Formula & Symmetry & Method & Result \\
\hline
Y$_{2}$Fe$_{4}$Co$_{13}$ & R3m, rhombohedral & r²SCAN & mean net atomic charge of Y from Bader analysis 1.70 e; mean net atomic charge of Fe from Bader analysis 0.09 e; mean net atomic charge of Co from Bader analysis -0.29 e \\
Er$_{3}$GaS$_{6}$ & Cmc2$_{1}$, orthorhombic & r2SCAN shifted to the HSE06 gap & n$_{∞}$ 2.43; electronic part of the relative permittivity (ε$_{el}$) 5.90; index of refraction n for 589 nm light 2.55; long-wavelength birefringence 0.052; Δn at 589 nm 0.059; Abbe's number 15 \\
W$_{5}$Mo$_{6}$Cr & Immm, orthorhombic & r²SCAN & V/N 15.5 Å3/atom \\
Na$_{2}$BaZnSb$_{2}$ & Pmc2$_{1}$, orthorhombic & r2SCAN+rVV10 & computed direct gap E$_{g}$,dir with spin-orbit coupling included 0.10 eV \\